Crystal, Symmetry, Case, Functional, Remark, Result, expt.
TiAl, P4/nmm, "-1.5% uniaxial strain along [100], other dimensions held", r2SCAN, doubtful, average electron speed at the Fermi level 2.631 10⁵ m/s, -
B1 titanium carbide, -, -, LDA, -, Poisson's ratio (Voigt–Reuss–Hill average) 0.215; longitudinal sound speed in the polycrystalline material 10.31 km s⁻¹; aggregate shear-wave velocity V_S 6.211 km s⁻¹; Debye temperature derived from elastic moduli 957.5 K, "Poisson's ratio 0.19 (bulk value), longitudinal speed of sound 10.12 km/s (ceramic, ultrasonic pulse-echo), transverse speed of sound 6.1 km/s (ceramic, 96% dense, pulse-echo ultrasonic), Debye temperature 940 K (from elastic constants, per gram-atom basis, average or preferred value)"
Hf2YKO6, I-42m, -, PBEsol, doubtful, cell volume per atom 13.0 Å3/atom, -
iron (Fe), I4/mmm, -, PBEsol, -, DOS near E_F (about ±0.4 eV) 1.321 states/eV per atom; highest spin moment of any atom 1.262 μ_B, "Fe (γ, Fm-3m): ordered moment 0.7 μB (for Fe, neutron diffraction)"
rhombohedral lanthanum aluminate, -, +1.6% uniaxial strain parallel to [1-100], LDA, -, strain energy E_s 2.190 meV/atom; σ_uniaxial (tensile > 0) 4.787 GPa, -
Cr2WMoN4, Pmm2, +0.75% biaxial strain in the (001) plane, PBE, -, net spin moment 0.33 μB/atom, -
ScAl3O6, R3, -, rigid-ion Morse (force field), -, elastic tensor component C44 100.2 GPa; Poisson's ratio (Voigt–Reuss–Hill average) 0.305; longitudinal sound speed in the polycrystalline material 9.975 km s⁻¹; aggregate shear-wave velocity V_S 5.288 km s⁻¹; Debye temperature derived from elastic moduli 839.2 K, -
TiNbSr2O6, P4/mmm, -, optB86b-vdW, -, DOS near E_F (about ±0.2 eV) 0.194 states/eV per atom, -